Calculated properties

We ran PBEsol on In$_2$SeS in Pmn2$_1$ and found that its ΔH$_f$ is -0.50 eV atom⁻¹.

When the (11-20) surface plane of titanium molybdenum carbide (TiMoC) in P3m1 (slab thickness = 4.5 Å) is calculated with PBE, the work function is 3.54 eV.